First-principles data

compound; space group; system; theory; result
orthorhombic scandium sulfide (Sc4S3); #65; (110) face, top layer S, then 2 Sc and, on the other side, top layer 2 Sc, then 2 S; r²SCAN; "mean surface energy 1.35 J/m²; mean tensile surface stress averaged over directions 1.1 N/m"
monoclinic C4H4CdN4O6; #14; (001) face, top layer O (out of CHO), then O, N (out of HN), O (out of HO) and O and, on the other side, top layer H (out of HO), then H (out of HN), N, C, N, CH (out of CHO), C, H, C, C, H, C, CHO, N, O, C, N, HN, HO, O, N, Cd, O, 2 O, O, Cd, N, O, HO, HN, N, C, O, N and CHO; r2SCAN+rVV10; "mean surface energy 0.34 J/m²; filled surface states above valence top 0.80 eV; mean tensile surface stress averaged over directions 0.2 N/m"
tetragonal Cu2 Ge1 Mg1 Se4; #121; (101) face, top layer half a layer of Mg, then Se; r²SCAN; "mean surface energy 0.52 J/m²; filled surface states above valence top 0.12 eV; mean tensile surface stress averaged over directions -0.5 N/m"
orthorhombic strontium copper indium nitride (Sr8Cu3In4N5); #71; (001) face, top layer In, then 2 In (out of CuIn2N) and In and, on the other side, top layer CuN (out of CuIn2N), then 2 Sr; r²SCAN; "mean surface energy 0.99 J/m²; mean tensile surface stress averaged over directions 0.2 N/m"
orthorhombic tantalum manganese phosphide (TaMnP); #62; (100) face, top layer half a layer of Ta, then Ta and, on the other side, top layer half a layer of Ta, then Mn; r²SCAN; "mean surface energy 2.48 J/m²; mean tensile surface stress averaged over directions 0.6 N/m"
tetragonal ScCuAu intermetallic; #107; (001) face, top layer Sc, then Au and, on the other side, top layer Cu, then Au; r²SCAN; "mean surface energy 1.77 J/m²; mean tensile surface stress averaged over directions 0.5 N/m"
tetragonal lanthanum palladium germanide (LaPd2Ge2); #139; (001) face, top layer La, then Ge and, on the other side, top layer Ge, then 2 Pd; r²SCAN; "mean surface energy 1.27 J/m²; mean tensile surface stress averaged over directions 0.3 N/m"
CaYPt4Si4; P4mm; (101) surface, ending in Ca (out of CaY) over PtSi and, on the other side, ending in Y (out of CaY) over PtSi; r²SCAN; "mean surface energy 1.33 J/m²; mean tensile surface stress averaged over directions 1.2 N/m"
ScRuP; P-62m; (0001) surface, ending in Sc3P over Ru3P2 and, on the other side, ending in Ru3P2 over Sc3P; r²SCAN; "mean surface energy 2.48 J/m²; mean tensile surface stress averaged over directions 1.4 N/m"
rhombohedral Ag1 In1 Se1 Te1; #160; (0001) face, top layer Ag, then Te and, on the other side, top layer Se, then In; r2SCAN+rVV10; "mean surface energy 0.27 J/m²; mean tensile surface stress averaged over directions -0.5 N/m"
orthorhombic Fe2CoAl intermetallic; #71; (001) face, top layer Fe, then Fe and, on the other side, top layer CoAl, then Fe; r²SCAN; "mean surface energy 2.34 J/m²; mean tensile surface stress averaged over directions 1.7 N/m"
cubic aluminum chromium selenide (AlCr4Se8); #216; (311) face, top layer Cr, then 2 Se (out of 3 Se) and Cr and, on the other side, top layer Se (out of 3 Se), then Se, Al and 2 Cr; r²SCAN; "mean surface energy 0.47 J/m²; mean tensile surface stress averaged over directions 0.6 N/m"